First-principles data

Sc4Co4Ge7 in I4/mmm, tetragonal / r²SCAN, from the optical spectrum / intraband plasma frequency: 1.63 eV
K2Zn3SnP4 in Cm, monoclinic / TASK / calculated direct–fundamental bandgap difference (TASK): 0.00 eV
Ba2Ga3Sn in Pmm2, orthorhombic / r²SCAN / bulk modulus B0: 42 GPa
GaRh2V3O12 in P-1, triclinic / r²SCAN+U / bulk modulus B0: 109 GPa
Dy3Cd8 in R-3m, rhombohedral / r²SCAN+rVV10 / mean interband contribution to Im ε between 800 and 2500 nm: 40.7 / mean absorption cross section per unit volume of a small sphere in water at wavelengths from 700 to 1350 nm: 4.7 μm² per μm³ / mean absorption cross section per unit volume of a small sphere in water at wavelengths from 400 to 700 nm: 14.2 μm² per μm³
TaSi in Pnma, orthorhombic / r²SCAN / formation energy per atom: -0.4 eV per atom
Ga2SiO5 in I41/amd, temperature: 300, grain: 20 / Boltzmann equation in PET-MAD, on a structure that the potential relaxed and DFT didn't / Tr(κL)/3 at room temperature (BTE, ML interatomic potential): 10.84 W/mK / highest principal lattice thermal conductivity at room temperature from the Peierls–Boltzmann equation with a machine-learned force field: 13.34 W/mK / lattice thermal conductivity along the least conductive direction at room temperature (BTE, machine-learned potential): 5.83 W/mK / κL anisotropy (max/min) at room temperature from the phonon BTE with an ML potential: 2.29 / mean phonon thermal conductivity κph at room temperature for isotopically pure material (Boltzmann transport, machine-learned force field): 10.92 W/mK / average phonon linewidth-to-frequency ratio at room temperature from the Boltzmann transport equation with a machine-learned interatomic potential: 2.09 %
Mg2CdZn2Se5(221) slab in C2, monoclinic / r²SCAN / surface energy per unit area: 0.5 J/m^2
Ca4ZnO5 in I4, tetragonal / r²SCAN / bulk modulus B0: 116 GPa
Sr2Cu2NpS5(10-1) slab in C2/m, monoclinic / r²SCAN / VBM depth below vacuum: 5.1 eV
zincblende gallium bismuthide(331) slab / r²SCAN+rVV10 / surface energy per unit area: 0.6 J/m^2
chalcopyrite MgSiAs2 in I-42d / r²SCAN, without spin-orbit coupling, over all directions / average electron effective mass: 0.36 m₀